Simulation summary

HSE06 hybrid DFT predicts that nitrogen on the oxygen site neighboring nitrogen on the oxygen site (NO–NO) in B1 MgO (charge +3, spin 1/2, about C2v symmetry, nucleus: Mg with 5 O at 1.97 to 2.13 Å and 1 N at 2.17 Å, 2.17 Å from the atom with the most spin, mean of 2 alike) has an e²qQ/h for ²⁵Mg of 1.49 MHz, an asymmetry parameter η of 0.16, a Voronoi atomic spin population ρ of 0.021 electrons, a local s-channel spin population (PAW-sphere projection) of 0.003 electrons, an atomic p spin population ρp (PAW sphere) of 0.004 electrons and a d contribution to the site's PAW-sphere spin magnetisation of 0.003 electrons.